[HSE06] SnGeSTe (Pm, monoclinic): theoretical gap between filled and empty levels = 0.117 eV
[r2SCAN+D3(BJ)-ATM+SOC] Cd3S2Te (Cm), neutral Te vacancy (site 2 of 2), 36-atom cell, from the pure elements (remark: doubtful: it includes the strain energy of another functional's geometry): formation energy = 2.59 eV